- orthorhombic tantalum niobium vanadium oxide (TaNbV2O10) (Amm2, No. 38): TASK (remark: doubtful) directional harmonic mean hole mass ⟨1/mh*⟩⁻¹ 1.638 mₑ